First-principles data

Crystal & Symmetry & System & Theory & Result \\
\hline
La4TeS3O4 & Cm & -0.5% (100) biaxial strain & GGA-PBE & theoretical minimum direct band gap 1.666 eV \\
TiNbN2 & P3m1 & - & MACE-MPA-0 (machine-learned potential) & G_H 56.02 GPa; polycrystalline Young's modulus (Hill) 155.1 GPa; C11 314.3 GPa; C12 201.0 GPa; C13 180.5 GPa; C33 273.6 GPa \\